DFT results

DFT-HSE06 run on oxygen-vacancy–nitrogen complex near the interface of an amorphous HfO2 film on amorphous In2O3, distance from interface 1 into the amorphous HfO2: 0.0 Å (remark: one site in one model; the defect moves or rebonds away from this site; its depth differs with its charge) finished: net magnetic moment (spin only) in charge state +5 = 0.00 Bohr magnetons, minimum bond length at the N atom (N–O bond), charge state +5 = 1.234 Å, Q(N) from IAO analysis, charge state +5 = 0.39 e
DFT-HSE06 run on O-deficient site (V_O) with 2 F added, close to the monoclinic HfO2(001)/a-SiO2 interface, distance to interface 1 = 2.5 Å, in m-HfO2 (remark: one site in one model) finished: net magnetic moment (spin only) in charge state +1 = 1 Bohr magnetons, largest Hirshfeld-projected spin on any one atom, an O atom, charge state +1 = 0.82 Bohr magnetons
DFT-HSE06 run on interstitial H near the interface of Al2SiO5 on GaN(0001), 5.0 Å into the amorphous Al2SiO5 from interface 1, the Ga face, (0001), of GaN against Al2SiO5, bonded to 1 O at charge +1, bonded to 1 Si at charge -1 (remark: one site in one model) finished: net magnetic moment (spin only) in charge state +1 = 0.00 Bohr magnetons, minimum bond length at the H atom (H–O bond), charge state +1 = 0.986 Å, Q(H) from IAO analysis, charge state +1 = 0.37 e
DFT-HSE06 run on hafnium substituting for gallium near the interface of amorphous HfO2 on amorphous InGa3Zn2O8, 1.4 Å from interface 1 in a-InGa3Zn2O8, coordinated by 5 O (remark: one site in one model) finished: net magnetic moment (spin only) in charge state +1 = 0.00 Bohr magnetons, minimum bond length at the Hf atom (Hf–O bond), charge state +1 = 1.979 Å, Q(Hf) from IAO analysis, charge state +1 = 1.51 e
DFT-HSE06 run on O vacancy with added H and OH near the interface of SiO2 on the polar faces of 4H-SiC, depth 0.9 Å in a-SiO2 from interface 1, on Si-face 4H-SiC (0001) (remark: one site in one model) finished: net magnetic moment (spin only) in charge state +1 = 1 Bohr magnetons, largest Hirshfeld-projected spin on any one atom, an C atom, charge state +1 = 0.65 Bohr magnetons
DFT-HSE06 run on an O vacancy with added 2 H near the interface of La-doped HfO2/SiO2 on Si(001), 0.2 Å into the amorphous HfO2 from interface 2, the first interface of SiO2 with HfO2 (remark: one site in one model) finished: net magnetic moment (spin only) in charge state 0 = 0.00 Bohr magnetons
DFT-HSE06 run on V_O–F pair near the amorphous SiO2/β-Ga2O3(-201) heterointerface, 1.0 Å deep, β-Ga2O3 side of interface 1 (remark: one site in one model) finished: net magnetic moment (spin only) in charge state +1 = 0.00 Bohr magnetons, minimum bond length at the F atom (F–Ga bond), charge state +1 = 1.930 Å, Q(F) from IAO analysis, charge state +1 = -0.43 e
DFT-HSE06 run on V_Si defect near SiO2-covered Si(001) (model 3), 7.6 Å from interface 1 into the Si, bonded to 4 Si atoms (remark: one site in one model) finished: net magnetic moment (spin only) in charge state +1 = 1 Bohr magnetons, R_min(Si-Si) across the vacancy (charge +1) = 2.91 Å, largest Hirshfeld-projected spin on any one atom, an Si atom, charge state +1 = 0.45 Bohr magnetons